First-principles data

Calculations on an H atom (of a hydroxyl; nearest O at 0.971 and 2.60 Å; its O has Ga at 1.93 Å (which has 4 O), Zn at 2.09 Å (4 O)) at interstitial H (charge +1; as a hydroxyl; nearest metals Ga at 2.5 Å, Zn at 2.6 Å, In at 3.0 Å, Zn at 3.0 Å and Zn at 3.1 Å) in amorphous In-Ga-Zn oxide (In:Ga:Zn = 1:3:6) with r2SCAN meta-GGA (remark: such values missed their lab check, which had only other elements; a learned potential made the glass) yield a ²H QCC (C_Q) of 0.288 MHz and an asymmetry parameter of the nuclear quadrupole interaction of 0.04.